Calculated properties

formula, symmetry, functional, remark, result
CsAgOsBr6, P312, r2SCAN+rVV10, -, field gradient Vzz (Cs) -5.22 ×10²¹ V/m²; quadrupole coupling size (Cs) 0.433 MHz; highest NQR line (Cs) 0.093 MHz; field gradient Vzz (Ag) 1.43 ×10²¹ V/m²
tetragonal PbTiO3(100)/Bi2Te2Se(0001) junction, -, r2SCAN+rVV10 with HSE06 band edges, this method missed its lab check, valence offset (film less substrate) -0.37 eV; conduction offset (film less substrate) 2.23 eV